## V2CAs2 in R-3m
HSE06+D3(BJ) results
remark: doubtful: it includes the strain energy of another functional's geometry
formation energy: -0.43 eV/atom

## InGa₂Sb₃ in Cmc2₁, No. 36
r2SCAN results
formation energy: -0.21 eV/atom

## Sb₄Se₃Te₃ in Immm, No. 71
LDA results
remark: doubtful: it includes the strain energy of another functional's geometry
formation energy: -0.03 eV/atom

## Mo₄Cr₉ in R3̄m, No. 166
r²SCAN+rVV10 results
formation energy: 0.31 eV/atom

## AgTlGeF6 in P312
r2SCAN results
formation energy: -2.23 eV/atom

## Nb₄VSn₂ in R3̄m, No. 166
LDA results
remark: doubtful: it includes the strain energy of another functional's geometry
formation energy: -0.05 eV/atom

## Nb₂Ir₉Rh in P4/mmm, No. 123
LDA results
formation energy: -0.40 eV/atom

## Hf₂SSe₃ in P2/m, No. 10, isolated sheet, 1L nanosheet
PET-OMat-S+D3(BJ) (machine-learned potential) results
formation energy: -1.33 eV/atom

## SrSiO₃ in P1̄, No. 2
optPBE-vdW results
remark: doubtful: it includes the strain energy of another functional's geometry
formation energy: -3.20 eV/atom
lab value: SrSiO3 (C2/c): formation enthalpy = -1633.9 kJ/mol (298 K)

## MnCoFe₂Pd₆Ni₆ in I4mm, No. 107
r2SCAN results
formation energy: -0.11 eV/atom

## GaAl₄N₅ in Immm, No. 71
r2SCAN results
formation energy: -1.19 eV/atom

## RePt₃Fe₄ in Fmm2, No. 42
PBEsol results
remark: not the ground state; doubtful
formation energy: -0.07 eV/atom

## Pt₂SnBi in Pmmn, No. 59
WC results
remark: doubtful: it includes the strain energy of another functional's geometry
formation energy: -0.32 eV/atom

## MgCdZn₃Te₅ in Cm, No. 8
r2SCAN results
formation energy: -0.65 eV/atom

## Hf₂TaMoSi₂ in Pmc2₁, No. 26
HSE06 results
remark: doubtful: it includes the strain energy of another functional's geometry
formation energy: -0.83 eV/atom

## Pb₂Sn₂Se₂STe in Amm2, No. 38
rVV10 results
formation energy: -0.48 eV/atom

## Al₄P₃As in P3m1, No. 156
PBEsol results
formation energy: -0.53 eV/atom

## Ge₅Sb₃ in Pm3̄m, No. 221
HSE06 results
formation energy: 0.29 eV/atom

## NbMoO5 in P4/nmm
r2SCAN results
formation energy: -2.47 eV/atom

## ScPd4Ga2Al in R-3m
r2SCAN results
formation energy: -0.82 eV/atom

## Hf₄NbMoC₆ in Amm2, No. 38
HSE06 results
formation energy: -0.59 eV/atom

## Ta₄Te₃S₅ in Pm, No. 6
rev-vdW-DF2 results
formation energy: -0.87 eV/atom

## MgCdTi₂N₄ in Pc, No. 7
PET-OMat-S+D3(BJ) (machine-learned potential) results
formation energy: -1.07 eV/atom

## Zr3PtNi2Zn3 in P-62m
r²SCAN+rVV10 results
formation energy: -0.58 eV/atom

## CoI₃ in R3̄, No. 148, isolated sheet, 1L nanosheet
r2SCAN results
remark: doubtful: it includes the strain energy of another functional's geometry
formation energy: -0.35 eV/atom

## MoRu6Co3 in P3m1
HSE06 results
remark: doubtful
formation energy: 0.08 eV/atom

## V₂NiPt₃Si₆ in Fmm2, No. 42
PET-OMat-S (machine-learned potential) results
formation energy: -0.42 eV/atom

## BeAg₂GeS₄ in I4̄, No. 82
PBEsol+D3(BJ) results
remark: doubtful: it includes the strain energy of another functional's geometry
formation energy: -0.49 eV/atom

## SrP₃ in C2/m, No. 12
LDA results
formation energy: -0.72 eV/atom

## MgLa₂FeSe₅S in P1, No. 1
MACE-MPA-0 (machine-learned potential) results
formation energy: -1.24 eV/atom

## BaScCuSe3 in P21/m
PET-OMat-S+D3(BJ) (machine-learned potential) results
formation energy: -1.48 eV/atom

## SrPtTeO₆ in P312, No. 149
r²SCAN+rVV10 results
remark: doubtful: it includes the strain energy of another functional's geometry
formation energy: -1.66 eV/atom